Calculated properties

Na2CdTe2 in P3m1, no. 156 by PET-OMAD-S (machine-learned potential) -> polycrystalline shear modulus in the Voigt-Reuss-Hill approximation 10.66 GPa, polycrystalline Young's modulus (Hill) 27.70 GPa, elastic modulus C11 43.27 GPa, elastic modulus C12 21.72 GPa, elastic modulus C13 13.25 GPa, elastic modulus C33 30.18 GPa
ordered In0.5Ga0.5N in Cm, no. 8 by DFT (PBEsol) -> polycrystalline shear modulus in the Voigt-Reuss-Hill approximation 74.16 GPa, polycrystalline Young's modulus (Hill) 192.1 GPa, Γ-point frequency of the computational cell's topmost phonon branch 636.5 cm^-1, ΔH_mix relative to InN (P63mc) and GaN (P63mc) 54.65 meV per atom, ν (Hill average) 0.295, calculated Vickers hardness (empirical relation) 11.20 GPa